DFT results

Within DFT (PBEsol), ZrTi3C2S2 in No. 156 is found to have a density of states within about 0.4 eV of the Fermi level of 0.280 states/eV per atom.
A neutral O vacancy in SrIrCoO6 in P312 (27-atom cell) was studied in optPBE-vdW, where its density of states within about 0.4 eV of the Fermi level equals 0.651 states/eV per atom.
Nb4Mo3Rh in No. 47 was studied in DFT (PBEsol), where its density of states within about 0.4 eV of the Fermi level equals 0.677 states/eV per atom.
Hf3Si2 in No. 127 was studied in HSE06 hybrid DFT, where its density of states within about 0.4 eV of the Fermi level equals 0.507 states/eV per atom.
Within r2SCAN meta-GGA, neutral O_i in Zr4AlN2 in No. 63 (supercell of 28 atoms) is found to have a density of states within about 0.4 eV of the Fermi level of 0.366 states/eV per atom.
Within r2SCAN-L, a neutral Pt vacancy in PtPd3In4 in R-3m (32-atom cell) is found to have a density of states within about 0.4 eV of the Fermi level of 0.378 states/eV per atom.
Within DFT-LDA, NbCr6SnGe5 in No. 187 is found to have a density of states within about 0.4 eV of the Fermi level of 1.051 states/eV per atom.
Within DFT (PBEsol), CaLa2In9 in No. 123 is found to have a density of states within about 0.4 eV of the Fermi level of 0.509 states/eV per atom.